[r2SCAN] W3Sn (P4/nmm, no. 129): E_f = 0.25 eV per atom